Simulation summary

- stibnite Sb<sub>2</sub>S<sub>3</sub> in Pnma, Au in an interstitial position: DD-RSH-CAM (remark: a lower state may be missing; spin-orbit coupling matters here, and is left out; less sure for a partly filled d or f shell; this method missed its lab check) transition level above valence band (+1/-1) 1.27 eV, transition level below conduction band (+1/-1) 0.54 eV
- Zn2SnO4 in P4122, W on Zn's site, on the 4a site with 6 O neighbours at a mean 2.13 Å: DD-RSH-CAM (remark: a lower state may be missing; spin-orbit coupling matters here, and is left out; less sure for a partly filled d or f shell; the host's gap may be too wide) transition level above valence band (+4/+3) 2.23 eV, transition level below conduction band (+4/+3) 2.55 eV, transition level above valence band (+3/+2) 3.16 eV, transition level below conduction band (+3/+2) 1.62 eV
- Nb adatom on free-standing monolayer 2H-WS<sub>2</sub>: rev-vdW-DF2 (remark: the same atoms are lower as another defect; such values missed their lab check) transition level above valence band (+1/0) 0.70 eV, transition level below conduction band (+1/0) 1.16 eV, transition level relative to the vacuum level (+1/0) -5.23 eV, transition level above valence band (0/-1) 2.06 eV, transition level below conduction band (0/-1) -0.19 eV, transition level relative to the vacuum level (0/-1) -3.87 eV
- cubic diamond (C), H–S defect pair (H<sub>i</sub>–S<sub>C</sub>), net magnetization 0 μB (q = +1), 1 μB (q = 0): DD-r²SCAN transition level above valence band (+1/0) 4.12 eV, transition level below conduction band (+1/0) 1.47 eV
- rutile TiO<sub>2</sub>, Ta-for-Ti substitution, net magnetization 0 μB (q = +1), 1 μB (q = 0): DFT-HSE06 (remark: depends on the cell's size) transition level above valence band (+1/0) 3.13 eV, transition level below conduction band (+1/0) 0.29 eV
- alpha-Al<sub>2</sub>O<sub>3</sub> in R-3c, vacancy–Hf defect pair (V<sub>O</sub>–Hf<sub>Al</sub>), charge-state-specific ground-state geometry: DD-r²SCAN (remark: the spin is unsure; not checked against measurements) transition level above valence band (0/-1) 7.74 eV, pressure coefficient of the transition level's height above the valence band (0/-1) 14 meV/GPa, pressure coefficient of the transition level's depth below the conduction band (0/-1) 37 meV/GPa
- GaAlSb<sub>2</sub> in P-4m2, Pd-for-Al substitution, ordered alloy: r²SCAN+rVV10 with HSE06 band edges (remark: spin-orbit coupling matters here, and is left out; less sure for a partly filled d or f shell; a charge may not be stable) transition level above valence band (-1/-2) 0.90 eV, transition level below conduction band (-1/-2) 0.19 eV
- HfZrO<sub>4</sub> in P-1, In-for-Zr substitution, ordered alloy: DFT-HSE06 (remark: a charge may not be stable; the host's gap may be too narrow; not checked against measurements) transition level above valence band (+1/-1) 0.91 eV
- ScAl<sub>7</sub>N<sub>8</sub> in Cm, vanadium-for-Sc substitution, ordered alloy: G0W0 from r²SCAN + r²SCAN relaxation energies (remark: less sure for a partly filled d or f shell; the host's gap may be too narrow; not converged with the cell's size; not checked against measurements) transition level above valence band (+2/+1) 2.11 eV
- interstitial Ru in amorphous Zn<sub>2</sub>SiO<sub>4</sub>, cell average, taking the minimum-energy configuration from each cell: HSE06 on r²SCAN geometries (remark: not checked against measurements; a learned potential made the glass) transition level above valence band (+3/+2) 1.97 eV
- cubic SrTiO<sub>3</sub> in Pm-3m, Ce-for-Sr substitution: DD-RSH-CAM (remark: less sure for a partly filled d or f shell; not checked against measurements) transition level above valence band (+2/+1) 1.84 eV, transition level below conduction band (+2/+1) 2.42 eV
- interstitial Sn in amorphous Si<sub>2</sub>N<sub>2</sub>O, cell average, taking the minimum-energy configuration from each cell: r²SCAN+rVV10 on r²SCAN geometries (remark: not checked against measurements; a learned potential made the glass; the guest binds to a flaw of the glass in some cells) transition level above valence band (+2/0) 1.14 eV
- wurtzite AlN in P63mc, Ca on Al's site next to a vacancy of Al, net spin 1 μB at charge -1 and 2 μB at charge -2, in a metastable form at charge -2: DFT-HSE06 (remark: the pair isn't bound at some charges) transition level above valence band (-1/-2) 4.18 eV, transition level below conduction band (-1/-2) 1.42 eV
- MgO in Fm-3m, C on O's site, net spin 1 μB at charge +5 and 0 μB at charge +4: DD-r²SCAN (remark: it has rearranged away from the named sites; one charge is never the lowest (negative U); an unsure charge correction) transition level above valence band (+5/+4) 1.15 eV, transition level below conduction band (+5/+4) 7.47 eV
- B-Nb2O5 in C2/c, interstitial Cr: DD-RSH-CAM (remark: a lower state may be missing; less sure for a partly filled d or f shell; a charge may not be stable; this method missed its lab check) transition level above valence band (+3/+2) 4.21 eV, transition level below conduction band (+3/+2) 0.61 eV, transition level above valence band (+2/+1) 4.28 eV, transition level below conduction band (+2/+1) 0.53 eV
- InAlP<sub>2</sub> in P-4m2, Hf-for-Al substitution: DD-RSH-CAM (remark: spin-orbit coupling matters here, and is left out; less sure for a partly filled d or f shell; a lower state may be missing; this method missed its lab check) transition level above valence band (+1/0) 1.80 eV, transition level below conduction band (+1/0) 0.57 eV
- m-HfO<sub>2</sub>, vacancy–Ba defect pair (V<sub>O</sub>–Ba<sub>Hf</sub>), O sublattice position coordinated by 3 Hf atoms, mean separation 2.08 Å, total spin magnetization 0 μB (charge state 0), 1 μB (charge state -1): DFT-HSE06 transition level above valence band (0/-1) 4.69 eV, transition level below conduction band (0/-1) 1.03 eV
- Sb on S's site in free-standing monolayer 1T-ZrS2: dielectric-dependent range-separated hybrid r²SCAN (remark: such values missed their lab check) transition level above valence band (+2/+1) 1.34 eV, transition level below conduction band (+2/+1) 1.52 eV, transition level relative to the vacuum level (+2/+1) -6.17 eV, transition level above valence band (+1/0) 1.54 eV, transition level below conduction band (+1/0) 1.32 eV, transition level relative to the vacuum level (+1/0) -5.97 eV
- c-In<sub>2</sub>O<sub>3</sub>, H–C defect pair (H<sub>i</sub>–C<sub>O</sub>), net magnetization 1 μB (q = 0), 0 μB (q = -1): DFT-r2SCAN (remark: one charge is never the lowest (negative U); this method missed its lab check) transition level above valence band (0/-1) 1.62 eV, transition level below conduction band (0/-1) 0.05 eV
- zinc-blende GaSb, Ti-for-Ga substitution, charge-state-specific ground-state geometry: DD-r²SCAN (remark: not checked against measurements) transition level above valence band (0/-1) 0.47 eV, pressure coefficient of the transition level's height above the valence band (0/-1) 5 meV/GPa, pressure coefficient of the transition level's depth below the conduction band (0/-1) 140 meV/GPa
- 4H-SiC in P6<sub>3</sub>mc, C–C defect pair (C<sub>i</sub>–C<sub>i</sub>), net magnetization 0 μB (q = +2), 1 μB (q = +1): HISS (remark: this method missed its lab check) transition level above valence band (+2/+1) 0.46 eV, transition level below conduction band (+2/+1) 3.23 eV
- tetragonal GeO<sub>2</sub>, Mn-for-Ge substitution: DD-RSH-CAM (remark: less sure for a partly filled d or f shell; the host's gap may be too wide; this method missed its lab check) transition level above valence band (+1/0) 0.83 eV, transition level below conduction band (+1/0) 4.37 eV, transition level above valence band (0/-1) 2.53 eV, transition level below conduction band (0/-1) 2.66 eV
- cubic GaAs, Os-for-Ga substitution, net magnetization 1 μB (q = 0), 2 μB (q = -1): HISS (remark: the spin is unsure; this method missed its lab check) transition level above valence band (0/-1) 1.32 eV, transition level below conduction band (0/-1) 0.39 eV
- Pb substitutional at the Ga site of freestanding single-layer GaS: r²SCAN+rVV10 (remark: such values missed their lab check) transition level above valence band (+1/0) 1.40 eV, transition level below conduction band (+1/0) 1.41 eV, transition level relative to the vacuum level (+1/0) -5.09 eV, transition level above valence band (0/-1) 2.08 eV, transition level below conduction band (0/-1) 0.72 eV, transition level relative to the vacuum level (0/-1) -4.41 eV